Calculations on the reaction Hf(NMe2)4 → Hf(NMe2)3* + NMe2* (Hf(NMe2)4 = tetrakis(dimethylamido)hafnium) at a full inhibitor layer of 1-hexyne (bound by BuCCH → C6H9* + ½ H2; 6.3 per nm²) on Ru(0001) (clean surface) (1.57 nm² supercell, gas pressure 10 Pa) with transition-state theory on optB88-vdW//r²SCAN+rVV10 (remark: not checked against measurements; a structure isn't fully relaxed; a surface atom is drawn up, over an unknown barrier; from a constrained structure, not a true saddle; with estimated vibrations) yield a log10[k(250 °C)/s⁻¹] for the adsorbed precursor state reacting of -70.9. With r2SCAN meta-GGA, we obtain for a Zn atom (bonded to 4 O; 3.02 Å from the defect) at an O vacancy holding one H (charge -1; as H on metal; the missing O was bonded to 2 Ga and 1 Zn; nearest metals Ga at 1.4 Å, Ga at 1.4 Å, Zn at 1.9 Å, Ga at 3.8 Å and In at 3.8 Å) in underdense amorphous InGaZnO4 of density 5.24 g/cm³ (remark: such values missed their lab check; a learned potential made the glass; metals trap two of the electrons, and in HSE06 such forms are almost never as stable as charge +1; the sign means little, as η is near 1) a ⁶⁷Zn NQCC (C_Q) of 24.0 MHz and a quadrupolar asymmetry of 0.91. Calculations on a 4-atom Ti cluster on monolayer MoS2 (unreacted with the surface) with HSE06+D3(BJ)//r²SCAN+rVV10 (remark: the same calculation in r2SCAN+rVV10 missed its lab check; rests on an intact structure that is metastable against reacting with the surface) yield an energy of the heaped or upright form less the flat-lying form of 0.48 eV. Calculations on the gas-phase ligand exchange Cu(Me-amd) + BH3 → CuH + BH2N(C(CH3)(NCH3))(CH3) (Me-amd: N,N'-dimethylacetamidinate) with CCSD(T)//ωB97X-D3(BJ) (remark: not checked against measurements; its basis overbinds saddles with such heavy atoms, so the barrier is probably too low) yield a H(TS) − ΣH(isolated starting reactants) at 298 K for step 2 of 2 on the singlet path of -235.3 kJ/mol.